DFT results

Compound  Space group  Case  Functional  Remark  Result
ordered Hf0.5Zr0.5O2  Pc, monoclinic  titanium-hydrogen pair (Ti_Hf–H_i), polar orthorhombic phase, Hf and Zr in alternate (001) planes, charge -3, spin 1, about C1 symmetry, nucleus: Ti with 7 O at 2.18 to 2.42 Å, part of the defect and with the most spin  PBEsol on HSE06 geometries  -  spin density integrated over the atom's Voronoi cell 1.431 electrons
bare 2×2 adatom–rest-atom reconstructed (111) face of Si  -  surface Si atom (bonded to 3 Si, and to F of the adsorbate; 0.3 Å above the adsorbate-free surface's top heavy atom) beside reacted HF (split into F (on Si) and H (on Si)), coverage 0.65 per nm²  r²SCAN on r²SCAN+rVV10 geometries  the real surface's full reconstruction is left out; other products may be lower  ground-state QTAIM charge of Si 0.91 e; Bader charge of Si with the core hole (hole charge included) 0.26 e
water attack facilitated by NH3(aq) on the SiN_x model cluster Si(NH2)2(OH)-NH2 with rupture of the Si–N bond  -  3 further explicit waters, etchant at 1 mol/L, direct path with no adduct  ωB97M-V/SMD//B3LYP-D4  this method missed its lab check; ωB97M-V's Si-N barriers are far below those from measured etch rates  effective activation Gibbs energy at 25 °C (maximum rise above the lowest preceding minimum, reactants included) 58.9 kJ mol⁻¹; log10(k_Eyring/s⁻¹) per bond at 25 °C with 1 mol/L etchant 2.5; log_10 of the second-order transition-state theory rate constant per bond in M⁻¹ s⁻¹ (25 °C, dilute limit) 2.5
amorphous oxide of Ga and Zn in the atomic ratio 1:5  -  O atom (bonded to 4 Zn; 3.60 Å from the defect) at an O vacancy holding one H (charge -1; as H on metal; the missing O was bonded to 1 Ga and 2 Zn; nearest metals Ga at 1.5 Å, Zn at 1.5 Å, Zn at 1.9 Å, Zn at 3.1 Å and Zn at 3.2 Å)  HSE06 on r²SCAN geometries  such values missed their lab check; a learned potential made the glass; it may ionize in a larger cell; metals trap two of the electrons, and in HSE06 such forms are almost never as stable as charge +1; the sign means little, as η is near 1  ¹⁷O quadrupolar coupling constant C_Q 2.73 MHz
clean Ti(0001)  -  reaction H2O → OH* + H* (dissociative adsorption), 1.19 nm² cell  r²SCAN+rVV10  this method missed its lab check on barriers; r2SCAN+rVV10's magnetism here may be an artefact  activation energy from the adsorbed state 0.17 eV; transition-state energy relative to the separated reactants -0.53 eV; energy barrier of the reverse step 2.98 eV
amorphous InGaZnO4 of low density (5.53 g/cm³)  -  O atom (neighbours Ga at 1.83 Å (which has 4 O), Zn at 1.98 Å (4 O), In at 2.16 Å (5 O), Zn at 2.49 Å (5 O)), defect-free, quenched sample 6, 1 eV broadening, energy scale calibrated to ZnO's measured peak  r²SCAN with a full core hole  not checked against measurements; a learned potential made the glass  peak absorption cross section at the oxygen K edge (1st peak out of 2) 1.23 Mb; O K-edge XAS peak cross-section (peak 2 of 2) 0.78 Mb
surface decomposition of CH3O* to HCHO* + H* on the Al termination of Ni2Al3(10-11)  -  -  harmonic transition-state theory on optB88-vdW//rev-vdW-DF2  the same calculation in rev-vdW-DF2 missed its lab check on barriers; the saddle is mainly another motion than the bond's breaking  log₁₀ of the forward rate constant k_f (s⁻¹) at 200 °C -2.4; log₁₀ of the forward rate constant k_f (s⁻¹) at 300 °C 0.3; log₁₀ of the forward rate constant k_f (s⁻¹) at 400 °C 2.2; log10 of the backward rate constant in site⁻¹ s⁻¹ at 300 °C and unit coverages 0.2
hafnium oxide  -  O PKA, monoclinic baddeleyite structure, axes a < b < c, β = 99°, bonded to 3 Hf, 192-atom cell at 0 K, kicked about 3° off [100], 34° from pointing at a bonded neighbour, on a line that passes 1.1 Å from the O atom 2.8 Å ahead, one trajectory after a recoil of 27.1 eV  r²SCAN molecular dynamics  -  PKA displacement magnitude Δr(t = 313.71 fs) 4.68 Å; PKA displacement magnitude Δr(t = 467.46 fs) 4.60 Å